{"compound": "LaAuAl", "space_group": "C2/m, monoclinic", "method": "PBEsol", "near-Fermi-level density of states (DOS, window half-width ≈ 0.2 eV) [states/eV per atom]": 0.581, "Voigt–Reuss–Hill shear modulus [GPa]": 20.45, "Young's modulus (Voigt–Reuss–Hill average) [GPa]": 54.69, "polarization-averaged intraband plasma energy [eV]": 3.225, "product of resistivity and electron mean free path, averaged over directions [10⁻¹⁶ Ω m²]": 21.72, "Poisson's ratio (Voigt–Reuss–Hill average)": 0.337}
{"compound": "HfAg", "space_group": "P4/nmm, tetragonal", "method": "LDA", "near-Fermi-level density of states (DOS, window half-width ≈ 0.2 eV) [states/eV per atom]": 0.495, "Fermi-surface average of v_F [10⁵ m/s]": 5.044}
{"compound": "WMoIrCo", "space_group": "Pmmm, orthorhombic", "method": "PBEsol", "near-Fermi-level density of states (DOS, window half-width ≈ 0.2 eV) [states/eV per atom]": 0.556, "Fermi-surface average of v_F [10⁵ m/s]": 5.827}
{"compound": "Nb₂Tl", "space_group": "I4/mmm, tetragonal", "method": "HSE06", "near-Fermi-level density of states (DOS, window half-width ≈ 0.2 eV) [states/eV per atom]": 0.486, "Fermi-surface average of v_F [10⁵ m/s]": 5.413, "Voigt–Reuss–Hill shear modulus [GPa]": 80.76, "Young's modulus (Voigt–Reuss–Hill average) [GPa]": 204.3, "C11 [GPa]": 234.5, "C12 [GPa]": 136.4}
{"compound": "WTa₂S₅Te", "space_group": "P3m1, trigonal", "method": "vdW-DF3-opt2", "near-Fermi-level density of states (DOS, window half-width ≈ 0.2 eV) [states/eV per atom]": 0.826}
{"compound": "W₃Fe₅", "space_group": "P4/mmm, tetragonal", "method": "LDA (VWN)", "near-Fermi-level density of states (DOS, window half-width ≈ 0.2 eV) [states/eV per atom]": 0.873, "spin polarization around the Fermi energy [%]": 4.11, "largest atomic spin magnetic moment [Bohr magnetons]": 1.993}
{"compound": "MoV2C2", "space_group": "R-3m", "method": "HSE06", "near-Fermi-level density of states (DOS, window half-width ≈ 0.2 eV) [states/eV per atom]": 0.533}
{"compound": "MnCo₂Sn₃", "space_group": "Cmmm, orthorhombic", "system": "(100) plane strained biaxially by +2%", "method": "r2SCAN", "near-Fermi-level density of states (DOS, window half-width ≈ 0.2 eV) [states/eV per atom]": 0.569, "spin polarization around the Fermi energy [%]": -9.50, "largest atomic spin magnetic moment [Bohr magnetons]": 3.597}